Calculated properties

* cubic Y2O3 [Ia-3], interstitial C diffusion, path: the lowest for long-range travel, charge +4: HSE (remark: not checked against measurements) migration barrier 2.09 eV
* Ti3SiC2 [P63/mmc], vacancy-mediated migration of Al, replacing silicon, with a silicon-site vacancy as its partner: RPBE on r2SCAN geometries (remark: not checked against measurements; activation energies built on it missed their lab check) migration barrier (within the (001) plane) 1.00 eV, top of the highest hop in which the guest moves (above the lowest guest-vacancy pair) 1.00 eV
* diffusion of the Cu self-interstitial along the (211) twin boundary in θ-CuAl2: GGA-PBEsol (remark: not checked against measurements) migration barrier (along [01-1]) 1.19 eV, migration barrier (in the plane, perpendicular to [01-1]) 1.19 eV, migration barrier in the easiest direction minus the bulk's 0.51 eV, migration barrier in the easiest direction minus the bulk's, plus the segregation energy -0.27 eV
* NiAl [Pm-3m], vacancy-mediated migration of Ti, replacing aluminum, with an aluminum-site vacancy as its partner: optB86b-vdW on r2SCAN geometries (remark: not checked against measurements; an upper bound; activation energies built on it missed their lab check) migration barrier (in all three dimensions) 1.83 eV, top of the highest hop in which the guest moves (above the lowest guest-vacancy pair) 1.76 eV
* the Au adatom on Al/Au-terminated P21/m AuAl(10-1), ideal cut, lowest-energy termination, cell with β = 92°: r²SCAN (remark: this method missed its lab check on pure metals' adatoms; a lower path may exist; may depend on the cell's size; this ideal face wouldn't be stable in equilibrium) migration barrier (across [010]) 0.67 eV
* c-In2O3, interstitial Ag diffusion, path: the lowest for long-range travel, charge +1: r²SCAN (remark: not checked against measurements) migration barrier 1.24 eV, migration volume (positive if pressure raises the barrier) 4.1 Å³, slope of the migration barrier with tensile biaxial strain in the (001) plane (minimum over orientations) -87 meV/%, slope of the migration barrier with tensile biaxial strain in the (001) plane (maximum over orientations) 5 meV/%, slope of the migration barrier with tensile strain under uniaxial stress along [110] (minimum over orientations) -32 meV/%, slope of the migration barrier with tensile strain under uniaxial stress along [110] (maximum over orientations) 36 meV/%
* diffusion of the Si self-interstitial along the coincidence interface of Si-terminated CoSi2(111) with two sheets of graphene, coincidence lattice of 3:7 surface meshes, azimuthal rotation 10.9°, graphene strained by 0.1% and 0.1%: r2SCAN+rVV10 (remark: the same calculation in r2SCAN missed its lab check; an idealized interface; the defect's lowest form includes an antisite, and might come apart) migration barrier (along [-101]) 1.75 eV, migration barrier (along [1-21]) 1.75 eV, migration barrier in the easiest direction minus the bulk's -1.35 eV, migration barrier in the easiest direction minus the bulk's, plus the segregation energy -3.11 eV
* Ni3Si [Pm-3m], V_Ni-V_Si divacancy: GGA-PBEsol (remark: the same calculation in r2SCAN missed its lab check on diffusion in compounds; uses lower magnetic states in which it wasn't relaxed) migration barrier 0.84 eV, activation energy of diffusion, formation plus migration (stoichiometric crystal at 300 °C) 4.69 eV, migration barrier counted from the lowest metastable state on its path 0.76 eV